Au3Cu (space group Pm-3m), neutral Cu vacancy, 32-atom cell by r²SCAN => mean radial displacement of the defect's first coordination shell (positive outward) -0.014 Å, greatest distance moved by any host atom 0.014 Å
PdNiSi2 (space group Pmn21), (100) surface, 6.8 Å film by PBEsol => ⟨dNN⟩ 2.284 Å, film thickness t from the outermost nuclear positions 5.006 Å, closest atom–atom distance 2.212 Å
Se5S4 (space group P1) by MACE-MPA-0+D3(BJ) (machine-learned potential) (remark: doubtful: it relaxed to a cell whose proportions differ from the given one's by over 8%) => G_Hill 6.57 GPa, E_VRH 17.52 GPa, frequency of the highest optical mode at Γ in the computed cell 319.6 1/cm, mixing energy relative to Se and S in the P3121 structure 39.12 meV per atom, ν_VRH 0.334, speed of sound (longitudinal, polycrystalline) 2.748 km/s
orthorhombic Ta2O5 (space group Cmmm, No. 65) by PBE => a-axis length 3.866 Å, length of lattice vector b 13.14 Å, c-axis length 3.886 Å, theoretical density 7.434 g/cm3, ⟨dNN⟩ 1.947 Å, closest atom–atom distance 1.912 Å [experiment: Ta2O5 (orthorhombic): density = 8.02 g/cm³ (theoretical density)]
rhombohedral AgCu3O2 (space group R-3m, No. 166) by LDA => E_form -0.44 eV atom⁻¹
GaAl2As3 (space group P3m1), neutral As-on-Ga antisite, 24-atom cell by r²SCAN => mean radial displacement of the defect's first coordination shell (positive outward) 0.133 Å, greatest distance moved by any host atom 0.185 Å
tetragonal BaTe3(100) slab (space group P-421m, No. 113), thickness t = 7.9 Å by PBE => calculated direct gap Eg,dir 1.076 eV
tetragonal AlAgMn2 (space group P4/mmm, No. 123), copper-for-manganese substitution (Cu_Mn), 25% Cu substitution by PBE (remark: not the ground state) => electronic density of states near the Fermi level (within about 0.4 eV) 0.685 states/eV per atom, spin polarization near the Fermi level -44.19 %, total magnetization of the cell 9.519 μB, maximum atom-resolved spin moment 3.352 μB
orthorhombic WVSi4(010) slab (space group Cmmm, No. 65), thickness t = 15.6 Å by PBE => work function φ 4.38 eV
monoclinic Pb7S6Se(100) slab (space group C2/m, No. 12), thickness t = 8.6 Å by PBE => CBM depth below vacuum 3.93 eV
D023 Al3Zr(100) slab (space group I4/mmm, No. 139), thickness t = 4.0 Å by r²SCAN => electronic density of states near the Fermi level (within about 0.2 eV) 0.588 states/eV per atom
monoclinic Nb2CN(100) slab (space group C2/m, No. 12), thickness t = 13.4 Å by RPBE (remark: doubtful: it includes the strain energy of another functional's geometry) => γ_surf 1.18 J m⁻²
pyrite-type SnO2(001) slab, thickness t = 7.8 Å by PBEsol => calculated direct gap Eg,dir 0.535 eV [experiment: bulk SnO2 (rutile, P42/mnm): band gap = 3.7 eV]
rhombohedral HgCdSTe(11-20) slab (space group R3m, No. 160), thickness t = 4.4 Å by PBEsol => ⟨dNN⟩ 2.538 Å, film thickness t from the outermost nuclear positions 3.037 Å, closest atom–atom distance 2.462 Å
rhombohedral Ga2CS(11-20) slab (space group R3m, No. 160), thickness t = 7.0 Å by PW91 => calculated E_gap 0.98 eV
HfZrO4 (space group P21/c), (001) surface, 10.7 Å film by PBE (remark: doubtful: it includes the strain energy of another functional's geometry) => γ_surf 1.30 J m⁻²
rhombohedral Cu3Ni2(10-11) slab (space group R-3m, No. 166), thickness t = 6.5 Å by PBE => net spin moment 0.16 μB per atom
trigonal ordered InSe0.5S0.5 (space group P3m1, No. 156) by HSE06@PBE => calculated direct gap Eg,dir 1.117 eV
NbO, (110) film, ca. 8 Å thick, outermost niobium exchanged for tungsten by PBEsol (remark: doubtful: the result may have an error that comes from the set-up or the analysis) => substituent–host NN distance in the slab 2.106 Å
wurtzite MgTe (space group P63mc), neutral Mg vacancy, under -0.75% of biaxial strain in the (0001) plane, 36-atom cell, Mg-rich by MACE-MPA-0 (machine-learned potential) => defect formation energy 2.17 eV
2H-TaS2 by PBE+D3(BJ) => electronic density of states near the Fermi level (within about 0.2 eV) 0.746 states/eV per atom
hexagonal TaP(11-20) slab (space group P-6m2, No. 187), thickness t = 10.0 Å by LDA => electronic density of states near the Fermi level (within about 0.2 eV) 0.523 states/eV per atom
hexagonal WSTe (space group P-6m2, No. 187), neutral tungsten vacancy (V_W) (next to 6 S), 36-site supercell, all Δμ = 0 relative to the elemental phases by MACE-MPA-0 (machine-learned potential) (remark: doubtful: it includes the strain energy of another functional's geometry) => defect formation energy 3.51 eV
orthorhombic Mo2WNbS8 (space group Pmm2, No. 25) by rev-vdW-DF2 => a-axis length 3.211 Å, length of lattice vector b 12.16 Å, c-axis length 5.564 Å